r²SCAN+U predicts that La5Mo2O12 (P1, no. 1) (T = 300 K) has an a-axis lattice thermal conductivity of a single 100 nm grain of 2.9 W/(m·K), an intragrain lattice thermal conductivity along b for a grain size of 100 nm of 3.1 W/(m·K) and a phonon thermal conductivity in the c direction inside one 100 nm grain of 2.4 W/(m·K).
r2SCAN gives AgGaSeS (Cc) an average Ag vibrational frequency ω_av of 70 cm-1, an average Ga vibrational frequency ω_av of 176 cm-1, an average Se vibrational frequency ω_av of 154 cm-1 and an average S vibrational frequency ω_av of 261 cm-1.
HSE06 + SOC gives holes in Hg4Te3Se (Pmn21) a Seebeck coefficient (1e+18 cm⁻³ doping, 600 K) of -66 μV K⁻¹, a Seebeck coefficient (1e+19 cm⁻³ doping, 600 K) of 44 μV K⁻¹, a Seebeck coefficient (1e+20 cm⁻³ doping, 600 K) of 149 μV K⁻¹ and a Seebeck coefficient (1e+21 cm⁻³ doping, 600 K) of 45 μV K⁻¹.
r²SCAN+U predicts that Mn7F16 (R-3, no. 148) has a highest lattice vibrational frequency of 592 cm-1, a zone-center wavenumber ν_LO of the highest longitudinal mode of 592 cm-1, a DOS-weighted average phonon frequency ω_av of 255 cm-1, a Debye temp. (from avg. phonon frequency) of 488 K, a max. phononic bandgap width of 132 cm-1 and a ZPVE of 47.3 meV per atom.